Calculated properties

Within DFT (r2SCAN), Al1 Ni1 Pt2 [I4/mmm] is found to have a ρ_calc of 14.50 g/cm^3, a cohesive energy (E_coh) of 5.59 eV per atom and a density of states at the Fermi level of 0.642 per eV per atom.
Within DFT (r2SCAN), Ni4 P1 Si1 [P-6] is found to have a ρ_calc of 7.44 g/cm^3 and a density of states at the Fermi level of 0.37 per eV per atom.